Calculated properties

wurtzite AlN co-doped with Ca (8.33% of cation sites) and Si (8.33% of cation sites), stress-free, one quasi-random Al40Ca4Si4N48 cell by DFT (PBEsol) (remark: the same calculation in r2SCAN+rVV10 missed its lab check) => in-plane optical dielectric constant (perpendicular to c) 4.73, high-frequency dielectric constant parallel to the c axis 4.94
oxygen interstitial (O_i) in amorphous In-Ga oxide with In:Ga = 2:1, at a site where it rests at charge 0 as a peroxide ion, with O bonded to In at 2.15 Å, In at 2.15 Å, and O bonded to Ga at 1.93 Å, In at 2.30 Å by DD-PBE0 (remark: a learned potential made the glass; not checked against measurements, and a related check on crystals missed; a single hole may be bound too weakly; one site in one model) => effective Hubbard correlation energy U of the defect -1.12 eV
in-layer Te interstitial defect in free-standing ML 2H-WTe2 by HSE06 hybrid DFT (remark: the same atoms are lower as another defect; not checked against measurements) => binding energy of the free neutral atom to the sheet (positive if bound) -1.38 eV
gas-phase reaction Al(acac)I2 → Al(CH3)I2 + CH3C(O)CHCO, acac: acetylacetonate by r2SCAN-D4//PBE0-D3(BJ) (remark: not checked against measurements) => reaction enthalpy at 298 K 352.1 kJ mol⁻¹
Si(110), with one H on each top Si atom, etch step (*Si)(*SiH)SiCl2 + HCl(g) → (*SiH)SiCl3 + *SiH (HCl breaking the Si-Si back bond; once the site has reacted with 1 HCl), 1.25 nm² cell by HSE06-D3(BJ)//r2SCAN+rVV10 (remark: not checked against measurements) => adsorption energy ΔE_ads of the unreacted species (more negative = more strongly bound) -0.26 eV, reaction energy ΔE_r (product relative to isolated reactants) -1.78 eV
lutetium-doped wurtzite AlN (8.33% of cation sites), (0001) film at -3% biaxial strain, one quasi-random Al44Lu4N48 cell, uniform polarization reversal through the layered hexagonal structure by r2SCAN+rVV10 (remark: not checked against measurements) => activation barrier for ferroelectric switching 661.7 meV per formula unit, E_reversed − E_initial (dopants fixed in place) 0.3 meV per formula unit, half the switched polarization along c 143.6 μC/cm2
interstitial H at the coincidence interface of B20 CoSi(001) with Ta-terminated WC-type TaN(0001), one solute atom per 1.54 nm², matched at 8:21 surface cells, rotated by 0°, TaN strained by -0.5% and -1.5% by DFT (PBEsol) (remark: not checked against measurements; an idealized interface, with no sites tried inside the TaN; the interface was relaxed in a higher electronic state) => segregation energy of the most favorable segregation site, with respect to an interstitial site in bulk CoSi (negative for binding) -0.78 eV
the gas-phase reaction CH3CH2OH + Si(OCH3)(OSiH3)3 → Si(OH)(OSiH3)3 + CH3CH2OCH3, second reactant: a molecular model of a methoxy group; surface modeled: silica by ωB97X-D3(BJ) => activation entropy at 298 K and 1 bar relative to the separated reactants on the singlet surface -185.9 J/(mol K), zero-point energy correction to the activation enthalpy from separated reactants (singlet pathway) -1.4 kJ mol⁻¹
amorphous In-Ga-Zn oxide (In:Ga:Zn = 3:1:2), Ga atom (bonded to 4 O; 3.25 Å from the defect) at an O vacancy (charge 0; the missing O was bonded to 1 In, 1 Ga and 2 Zn; nearest metals Ga at 1.7 Å, Zn at 1.8 Å, Zn at 1.9 Å, In at 2.6 Å and Ga at 3.3 Å) by HSE06 on r2SCAN geometries (remark: such values missed their lab check; a learned potential made the glass) => C_Q(⁷¹Ga) -11.6 MHz
formation of cyclo[C(CH2CH3)CH2CH2CH2CH]* and H* from cyclo[C(CH2CH3)CH2CH2CH2CH2]* on the Ir(211) facet by RPBE//rev-vdW-DF2 => intrinsic activation energy of the surface step, from the adsorbed reactant 0.01 eV
the gas-phase ion-pair formation e⁻ + POF3 → PF3⁺ + O⁻ + e⁻ by PBE0-D3(BJ)//ωB97X-D3(BJ) (remark: not checked against measurements) => E_th (thermochemical, 0 K) 15.29 eV
bare α-Al2O3(0001), surface Al atom (bonded to 3 O, and to F of the adsorbate; 0.6 Å above the adsorbate-free surface's top heavy atom) beside intact adsorbed MoF6, coverage 0.73 per nm² by r2SCAN ΔSCF on r2SCAN+rVV10 geometries (remark: its lab check passed, but had no case like this; partly dissociated, with a bond stretched by over 18%; its calibration, in a metal, may not carry over; at best metastable, as a reacted form is lower; a bond of the surface opens) => BE(Al 2p3/2) relative to E_vac of the surface prior to adsorption (single-line experimental calibration) 79.49 eV
clean Mo(110) surface, reaction Hf(NMe2)4 → C8H23HfN4* + H* (by C-H scission; Hf(NMe2)4 = tetrakis(dimethylamido)hafnium) at a full inhibitor layer of butanal (bound by butanal → C4H7O* + ½ H2; 5.9 per nm²), 1.54 nm² cell, gas at 10 Pa by transition-state theory on rev-vdW-DF2//r2SCAN+rVV10 (remark: not checked against measurements; a higher saddle may lie on the way; with estimated vibrations) => E_a(from adsorbed state, 250 °C) in the Arrhenius rate law 3.13 eV, log k (base 10, k in s⁻¹) for the surface reaction from the adsorbed state at 250 °C -21.1, log10 of the probability of reaction per gas-surface collision at 250 °C -36.3
isolated neutral S–Ta diatomic system, lowest electronic state found, spin-unrestricted by scalar-relativistic r2SCAN => net number of unpaired spins at a separation of 1.2 Å 3
cubic Rh7Mg4P6 [No. 229], r2SCAN structure by r2SCAN+SOC + Boltzmann transport with a constant mean free path (remark: not checked against measurements) => transverse ordinary magnetoresistance Δρ/ρ_0 (three-axis mean, B × mean free path = 100 T·nm) 0.98 %, transverse ordinary magnetoresistance Δρ/ρ_0 (three-axis mean, B × mean free path = 1000 T·nm) 24 %, orbital LMR at B × MFP = 100 T nm (mean of three axes) 0.46 %, orbital LMR at B × MFP = 1000 T nm (mean of three axes) 11 %
4H-SiC [P63mc], interstitial N next to interstitial O, 4H polytype, charge -1, Cs symmetry, local vibrational mode: the 3rd highest of 5 by PBEsol at r2SCAN's lattice (remark: may lie within the host's longitudinal optical band) => harmonic vibrational frequency 1017 cm^-1
gas-phase reaction [PbH2]2 → 2 PbH2 by a collision-limit estimate on ωB97M-V//PBE0-D3(BJ) (remark: not checked against measurements) => upper bound on log10(k∞/s⁻¹) at 200 °C 2.9, upper bound on log10(k∞/s⁻¹) at 300 °C 5.3, upper bound on log10(k∞/s⁻¹) at 400 °C 7.0
scandium-doped wurtzite GaN (25% of cation sites), stress-free, one quasi-random Ga36Sc12N48 cell, single domain by HSE06 hybrid DFT (remark: not checked against measurements) => piezoelectric stress coefficient e33 1.45 C/m2, piezoelectric stress coefficient e31 -0.50 C/m2, piezoelectric stress coefficient e15 -0.25 C/m2, effective thin-film piezoelectric coefficient e31,f -1.13 C/m2
TiO2 in the amorphous state, reaction Ti-O + H2O → Ti-OH + H-O of one molecule with one Ti-O bond, at one 1.92 Å bond picked as typical, with the attacked Ti bonded to 6 O, and the leaving O to 3 Ti at angles of 97° and 155° to the bond, with the molecule beside it, before it reacts by r2SCAN+rVV10 (remark: a learned potential made the glass; other bonds change too) => Bader charge on Ti at the site of attack 2.33 e, atoms-in-molecules (AIM) net charge of the leaving oxygen -1.16 e, Bader charge q of the O from the incoming molecule -1.30 e, partial charge (Bader) on the transferred H 0.65 e
wurtzite GaN with Sc on 16.7% of the cation sites, (0001) film at +2% biaxial strain, one quasi-random Ga40Sc8N48 cell, single domain by DFT (PBEsol) (remark: not checked against measurements) => stiffness matrix element C11 277 GPa, stiffness matrix element C12 111 GPa, stiffness matrix element C13 102 GPa, stiffness matrix element C33 253 GPa, stiffness matrix element C44 85 GPa
clean Pt(111) surface after uptake of 22.5 H atoms/nm², 0.80 nm² cell by r2SCAN+rVV10 (remark: a rebuilt layer, which a real surface needn't reach; from a provisional projection; r2SCAN+rVV10's magnetism here may be an artefact) => average H–Pt ICOHP of added H bonded to 1 Pt -3.69 eV, mean hydrogen–platinum bond order (ICOBI) for added hydrogen bound to 1 Pt 0.61
Cu(100) with one Cu atom 3.6 Å below the surface replaced by As by r2SCAN+rVV10 on rescaled rev-vdW-DF2 geometries (remark: the same calculation in rev-vdW-DF2 missed its lab check on pure metals) => ΔE_sub (As from AsH3(g) − 3/2 H2(g), Cu to Cu(s)) -0.37 eV, E_seg (vs. equivalent site 5.4 Å deep, negative when this site is preferred) 0.06 eV
the gas-phase reaction Ti(OtBu)4 + H2S → Ti(OtBu)3(SH) + tBuOH by PBE0-D3(BJ) (remark: not checked against measurements; the saddle lies below the separated products; the barrier from the reactants' complex may be much higher) => ΔH^‡ at 298 K for one step, referenced to isolated reactants 22.3 kJ mol⁻¹, ΔS_act at 298 K, 1 bar (one step, reactants at infinite separation) -173 J/(mol K)
OSG (SiCOH) with one methyl group per three Si atoms (modeled as Si30C10O55H30), reaction Si-O + HCl → Si-Cl + H-O of one molecule with one Si-O bond, at one 1.62 Å bond picked as typical, with the attacked Si bonded to 4 O, and the leaving O to 2 Si at an angle of 137° to the bond by rev-vdW-DF2 on r2SCAN+rVV10 geometries (remark: not checked against measurements; the glass is a bond-switching model) => ΔE(free molecule + empty glass → pre-reaction complex) -0.10 eV